Calculated properties

We ran PET-OMat-S (machine-learned potential) on NbTiV2Si4 in Pmmm (biaxially strained by -1% in the (010) plane) and found that its E_strained − E_unstrained is 2.701 meV/atom and its half-trace of the in-plane stress tensor (compression negative) is -3.122 GPa.